Calculated properties

Mn2SeO5 (C2/m) by PBE+U -> heat of formation -1.64 eV atom⁻¹
HfZr2NbO8 (P-4m2) by r2SCAN (remark: doubtful: it includes the strain energy of another functional's geometry) -> heat of formation -3.50 eV atom⁻¹
NiSi (Cmmm) by PBE (remark: doubtful: it includes the strain energy of another functional's geometry) -> heat of formation -0.26 eV atom⁻¹ [measured: NiSi (Pnma): formation enthalpy -20.5 kcal/mol (298 K)]
LiPVO4 (Cmcm) by PBE+U -> heat of formation -2.66 eV atom⁻¹
Cu3PS3 (R3c) by r2SCAN -> heat of formation -0.22 eV atom⁻¹
Fe5Co6Pt2Cu (P4mm) by optB88-vdW (remark: doubtful: it includes the strain energy of another functional's geometry) -> heat of formation -0.01 eV atom⁻¹
Pt2SSe2Te (P3m1) by PBE+D3(BJ) -> heat of formation 0.02 eV atom⁻¹
Ag2FCl (P4/mmm) by LDA -> heat of formation -0.70 eV atom⁻¹
NiAgCuAl (F-43m) by PBE -> heat of formation -0.12 eV atom⁻¹
SnSi4CGe4 (R3m) by PBEsol -> heat of formation 0.29 eV atom⁻¹
Pt2Ge (Pnma) by PBE -> heat of formation -0.34 eV atom⁻¹
NaMnAlF6 (P321) by PBE+U -> heat of formation -3.41 eV atom⁻¹